compound & system & theory & remark & ΔE$_{removal}$ at the most favorable site found, with any ligands drawn from the surface [eV] \\
\hline
4H-SiC(000-1), with one H on each top C atom, after replacing 9.2 H per nm² by F & removal of one surface atom as SiF4(g), 0.98 nm² cell & r2SCAN+rVV10 & not checked against measurements; a rebuilt layer, which a real surface needn't reach; an upper bound; on the hexagonally stacked one of this polytype's two terraces; this coverage is unstable against its neighbours, or a lower structure was missed & 8.83 \\
diamond(100)-(2×1), with one H on each dimer atom, after replacing 11.9 H per nm² by F & removal of one surface atom as CF2(g), surface area of 1.01 nm² per cell & RPBE//r2SCAN+rVV10 & not checked against measurements; an upper bound & 6.66 \\
initially unpassivated, dimerized germanium (100) in the buckled p(2×2) structure, after adsorbing 9.4 sulfur atoms per nm² & removal of one surface atom as GeS(g), surface area of 1.28 nm² per cell & rev-vdW-DF2//r2SCAN+rVV10 & not checked against measurements; a rebuilt layer, which a real surface needn't reach; an upper bound & 2.45 \\
Si$_{0.5}$Ge$_{0.5}$(100) with 19.6 O atoms per nm² adsorbed onto its 2×1 phase of doubly H-occupied dimers (one H on each atom) & removal of one surface atom as GeH2(g), surface area of 1.23 nm² per cell & rev-vdW-DF2//r2SCAN+rVV10 & not checked against measurements; a rebuilt layer, which a real surface needn't reach; an upper bound; one random arrangement of the alloy & 2.81 \\
Br-covered Mo(100) at a coverage of 1.3 Br atoms/nm², starting from the clean surface & removal of one surface atom as Mo(g), surface area of 0.79 nm² per cell & rev-vdW-DF2//r2SCAN+rVV10 & not checked against measurements; a rebuilt layer, which a real surface needn't reach; an upper bound; r2SCAN+rVV10's magnetism here may be an artefact & 7.15 \\
hydroxylated m-HfO$_2$(001) (7.6 bridging OH/nm²) after adsorption of 0.9 HCl/nm² & removal of one surface atom as H2O(g), surface area of 1.05 nm² per cell & HSE06//r2SCAN+rVV10 & not checked against measurements; an upper bound & 1.61 \\
ZrN (100) surface, bare before adsorption, with 7.2 × 10¹⁴ H atoms/cm² adsorbed & removal of one surface atom as NH3(g), surface area of 0.84 nm² per cell & r2SCAN+rVV10 & not checked against measurements; a rebuilt layer, which a real surface needn't reach; an upper bound & 3.26 \\
AlN(0001), with NH2 on three in four of the top Al atoms and NH3 on the rest, after adsorbing 8.0 HCl per nm² & removal of one surface atom as AlCl3(g), 1.00 nm² cell & rev-vdW-DF2//r2SCAN+rVV10 & not checked against measurements; an upper bound; the polar slab has an unscreened field & 6.28 \\
bare TiO$_2$-terminated tetragonal SrTiO$_3$(001) after adsorption of 5.0 HCl per nm² & removal of one surface atom as TiCl4(g), surface area of 1.21 nm² per cell & HSE06//r2SCAN+rVV10 & not checked against measurements; a rebuilt layer, which a real surface needn't reach; an upper bound & 4.44 \\
O-covered Ir(100) at a coverage of 6.8 O atoms/nm², starting from the clean surface & removal of one surface atom as IrO3(g), surface area of 1.18 nm² per cell & RPBE//r2SCAN+rVV10 & not checked against measurements; an upper bound & 4.64 \\
initially bare m-WO$_3$(001) after adsorption of 2.8 HCl/nm² & removal of one surface atom as H2O(g), surface area of 1.08 nm² per cell & r2SCAN+rVV10 & not checked against measurements; an upper bound & 1.30 \\
structurally rearranged, initially clean (001) face of monoclinic ZrO$_2$ that has adsorbed 16.8 HF molecules per square nanometer & removal of one surface atom as ZrF4(g), surface area of 1.07 nm² per cell & HSE06//r2SCAN+rVV10 & not checked against measurements; a rebuilt layer, which a real surface needn't reach; an upper bound & 2.13 \\
initially unpassivated, dimerized silicon (100) in the buckled p(2×2) structure, after adsorbing 6.8 iodine atoms per nm² & removal of one surface atom as SiI2(g), surface area of 1.18 nm² per cell & HSE06//r2SCAN+rVV10 & not checked against measurements; an upper bound & 4.44 \\